Calculated properties

inward diffusion of O at the Al-terminated NiAl(100) surface, 1.5 O atoms/nm², from its most stable site up to 2.15 Å deep to that 2.15 to 4.3 Å deep / BEEF-vdW on rescaled rev-vdW-DF2 geometries (remark: not checked against measurements) / effective barrier for the overall process, ZPE not included 0.52 eV